When the (001) surface of IrCoSi2 (P21) (9.2 Å film) is calculated with r2SCAN+rVV10 (remark: doubtful: it includes the strain energy of another functional's geometry), the surface energy is 1.95 J/m².

When Ga replacing Sn (GaSn) in SnSi3 (P3m1) (1 in 9) is calculated with DFT (r2SCAN), the lattice constant a is 3.995 Å, the lattice constant c is 6.683 Å, the mean distance from the doped site to its 4 nearest neighbours is 2.396 Å and the change in volume per atom is -1.595 %.

When MgHf2N3I(110) surface (P4/mmm) (11.2 Å film) is calculated with DFT (PBEsol) (remark: doubtful: it includes the strain energy of another functional's geometry), the surface energy is 0.83 J/m².

We ran PET-MAD-S 1.6 (machine-learned potential) on Li2Zn2SbP (P-4m2) and found that its elastic Debye temperature is 371.6 K.

When HfZrSi2(010) surface (Pmc21) (5.2 Å film) is calculated with DFT (PBEsol), the mean distance to the nearest neighbour is 2.546 Å, the distance between the film's outermost nuclei is 4.189 Å and the shortest distance between two atoms is 2.408 Å.

When GaBAsSb (R3m) is calculated with HSE06@PBE, the calculated widest gap near the Fermi level is 1.257 eV and the calculated gap between filled and empty levels is 1.257 eV.

We ran PET-OMat-S (machine-learned potential) on BaFeNiAl9 (P-6m2) and found that its formation energy is -0.37 eV per atom.

When a sheet of In2TeSe (R3m) (2 layers) is calculated with r2SCAN+D3(BJ) (remark: doubtful), the ionization potential is 5.29 eV.

When zinc-blende AlAs(110) surface (10.0 Å film) is calculated with DFT (PBEsol), the surface energy is 0.82 J/m².

We ran rVV10 on rutile-type SiO2(110) surface (11.9 Å film) (remark: doubtful: it includes the strain energy of another functional's geometry) and found that its surface energy is 1.39 J/m². In the lab, SiO2 (phase not stated) shows a mean surface energy of 0.287 J/m².

When a neutral Si vacancy defect (VSi) (next to 1 C) in Si7C (P-43m) (32-atom cell, Si-rich) is calculated with DFT (PBE), the formation energy is 2.16 eV.

We ran DFT (PBE) on Hf3Sb(0001) surface (P63/mmc) (5.1 Å film) and found that its surface energy is 1.19 J/m².

When the (100) surface of NbW2 (Fmmm) (8.0 Å film) is calculated with DFT (PBE), the work function is 4.09 eV.

When epsilon-Ag3Sn(100) surface (7.2 Å film) is calculated with WC (remark: doubtful: it includes the strain energy of another functional's geometry), the surface energy is 0.77 J/m².

When ZrTiSi4(010) surface (Amm2) (7.1 Å film) is calculated with SevenNet-0 (machine-learned potential), the surface energy is 1.60 J/m².

We ran DFT (PBEsol) on Ni2AgSn (Fm-3m) and found that its lattice constant a is 6.088 Å, its density is 10.13 g/cm³, its mean distance to the nearest neighbour is 2.636 Å and its shortest distance between two atoms is 2.636 Å.

When TiNbSi2(100) surface (Immm) (3.6 Å film) is calculated with DFT (PBE), the work function is 3.61 eV.

When Ta4NbC5(100) surface (C2/m) (18.3 Å film) is calculated with DFT (PBE), the calculated band gap is 0.00 eV.

We ran DFT (PBEsol) on hexagonal-diamond Ge(11-20) surface (6.0 Å film, hydrogen-capped) and found that its distance between the film's outermost nuclei other than H is 3.920 Å and its shortest distance between two atoms other than H is 2.438 Å.

When In3GaTe4 (I-42m) is calculated with DFT (LDA), the lattice constant a is 8.194 Å, the lattice constant c is 6.805 Å, the density is 6.720 g/cm³, the mean distance to the nearest neighbour is 2.852 Å and the shortest distance between two atoms is 2.647 Å.

We ran HSE06@PBE on the (010) facet of cotunnite (PbCl2) (Pnma) (9.0 Å film) and found that its calculated band gap is 4.50 eV. Experimentally, bulk PbCl2 (orthorhombic, Pnma) has a band gap of 4.86 eV (5 K, from n=1 and n=2 excitons, assumed hydrogenic, exciton series).

We ran DFT (r2SCAN) on N replacing O (NO) (site 1 of 2) in Mg2SiO4 (P-3m1) (1 in 24) and found that its net spin moment of the cell is 1 μB and its largest spin moment on one atom is 0.480 μB.

We ran DFT (PBE) on S substituting for N in MoN (P63/mmc) (1 in 16) (remark: doubtful: it includes the strain energy of another functional's geometry) and found that its substitution energy is 1.97 eV.

When WMo2 (P-3m1) is calculated with r2SCAN+rVV10, the density of states within about 0.2 eV of the Fermi level is 0.499 states/eV per atom and the mean Fermi velocity is 8.035 10⁵ m/s.

We ran DFT (r2SCAN) on cubic MnZrF6 and found that its largest spin moment on one atom is 4.631 μB.

When TiRu3O8 (Immm) is calculated with DFT (r2SCAN) (remark: doubtful: it includes the strain energy of another functional's geometry), the formation energy is -1.69 eV per atom.

When ZrTiO4(010) surface (Pc) (5.0 Å film) is calculated with DFT (PBE), the ionization potential is 7.67 eV.

When a neutral S vacancy defect (VS) in Ge2SSe (R3m) (28-atom cell, from the pure elements) is calculated with DFT (LDA), the formation energy is 2.55 eV.

We ran SCAN on CuPt-ordered Ga2PAs(11-20) surface (8.0 Å film) and found that its ionization potential is 5.41 eV.

We ran DFT (PBEsol) on MgCdZn3Se5(11-20) surface (R3m) (6.1 Å film) and found that its electron affinity is 3.75 eV.

When CuPd2PAs (Pmm2) is calculated with DFT (LDA) (remark: doubtful: it includes the strain energy of another functional's geometry), the energy of mixing from Cu3PAs and Pd3PAs in the Pmm2 structure is 21.10 meV/atom.

We ran DFT (PBEsol) on In3PAsSb (P3m1) and found that its volume is 29.3 Å³ per atom.